## TaPt7 (space group C2/m)
DFT-PBEsol results
reflectivity R(λ = 589 nm): 67.04 %
n at 589 nm: 3.194
589 nm extinction coefficient: 4.601
n at 193 nm: 1.405
193 nm extinction coefficient: 1.743

## GaLiC4N4 (space group #215)
DFT-PBEsol results
wavenumber of the lowest-lying optical phonon at the Brillouin zone centre (negative if imaginary): 55.36 cm^-1
average high-frequency dielectric constant: 2.052
isotropically averaged refractive index n(λ → ∞): 1.433
n_e − n_o: 0.000

## NiFeCl6 (space group #162)
rev-vdW-DF2 results
computed band-gap energy: 0.0 eV

## Mo2C (space group Pnma)
OFR2 results
ΔE_f: -0.2 eV atom⁻¹
lab value: Mo2C (phase not stated): formation enthalpy = -11 kcal/mol (298 K, combustion calorimetry)